Calculated properties

With r2SCAN+rVV10, we obtain for Sn<sub>S</sub> in wurtzite CdS [P6<sub>3</sub>mc, #186] (remark: the spin is unsure; this charge state isn't settled) a μ_Sn in the PAW sphere at defect charge state q = +1 of 0.84 μB, a μ_Sn in the PAW sphere at defect charge state q = 0 of 0.54 μB and a μ_Sn in the PAW sphere at defect charge state q = -1 of 0.27 μB.